Calculations on the reaction O-Co(C5H5)* + H2O + H2O → O-Co(OH)* + CpH + H2O (co-reactant's ligand exchange; following O-H* + CoCp2 → O-Co(C5H5)* + CpH; the grafted Co is bonded to one O and one OH of the surface) on hydroxylated α-cristobalite SiO2(101) with 4.9 single silanols per nm² (1.63 nm² cell) with HSE06-D3(BJ)//r²SCAN+rVV10 (remark: not checked against measurements; the reference surface isn't in its lowest form; the reference surface relaxed to a lower form) yield a co-adsorption energy of both molecules before reaction (negative if bound) of -1.54 eV, a reaction energy (from the separated reactants to the separated products) of 0.52 eV, a reaction energy (from the separated reactants to the adsorbed products, before desorption) of -0.21 eV and a desorption energy of both gaseous products of 0.73 eV.
With rev-vdW-DF2//r²SCAN+rVV10, we obtain for the etch step (*Si)2(*SiF)SiF + H2O(g) + H2O(g) → (*Si)2(*SiF)Si(OH) + HF(g) + H2O(g) (H2O replacing F, with a second H2O as the proton's relay) on (2×1)-reconstructed Si(100) surface with each dimer atom capped by a single F (1.18 nm² cell) (remark: not checked against measurements) a co-adsorption energy of both molecules before reaction (negative if bound) of -1.06 eV, a reaction energy (from the separated reactants to the separated products) of 0.26 eV, a reaction energy (from the separated reactants to the adsorbed products, before desorption) of -0.85 eV and a desorption energy of both gaseous products of 1.11 eV.
Calculations on the etch step (*N)2(*NH)SiF + HF(g) + H2O(g) → (*N)2SiF2···*NH2 + H2O(g) (HF adding across the Si-N back bond (to *NH), with H2O as the proton's relay; biaxially strained by +4%) on (0001) face of beta-Si3N4 carrying 6.0 NH2 and 6.0 NH groups per square nanometer (1.62 nm² cell) with r²SCAN+rVV10 (remark: not checked against measurements) yield a co-adsorption energy of both molecules before reaction (negative if bound) of -1.24 eV, a reaction energy (from the separated reactants to the separated products) of -0.07 eV, a reaction energy (from the separated reactants to the adsorbed products, before desorption) of -0.74 eV and a desorption energy of the gaseous product of 0.67 eV.